Calculated properties

zincite (ZnO), nearest-neighbor N(O)–Vac(Zn) pair, charge 0, spin 1/2, about C1 symmetry, nucleus: Zn with 4 O at 1.94 to 2.06 Å, 2.89 Å from the atom with the most spin; PBEsol on HSE06 geometries (remark: this charge is never the stable one; the isotropic part lacks core polarization); isotropic ⁶⁷Zn hyperfine coupling a 0.72 MHz; axial ⁶⁷Zn hyperfine coupling b (A∥ = a + 2b) 1.01 MHz
gas-phase DEA reaction AlH(SH) + e⁻ → Al(SH) + H⁻; B2GP-PLYP-D3(BJ)//ωB97X-D3(BJ) (remark: not checked against measurements); thermochemical threshold energy at 0 K 1.24 eV
In2O3 in the amorphous phase, O atom (bonded to 3 In; 2.49 Å from the defect) at interstitial H (charge -1; as a hydroxyl; nearest metals In at 2.5 Å, In at 2.5 Å, In at 2.6 Å, In at 2.8 Å and In at 2.8 Å); HSE06 on r²SCAN geometries (remark: such values missed their lab check; a learned potential made the glass; it may ionize in a larger cell; metals trap two of the electrons, and in HSE06 such forms are almost never as stable as charge +1; includes a lasting rearrangement of the glass); quadrupole coupling C_Q of ¹⁷O 3.86 MHz
alpha-Al2O3 (R-3c), nearest-neighbor C(O)–H(i) pair, q = +1; r2SCAN (remark: such values missed their lab check, which had only other elements); initial-state Al 2p binding-energy shift from the perfect crystal (one atom 4.6 Å from the defect's centre) 0.55 eV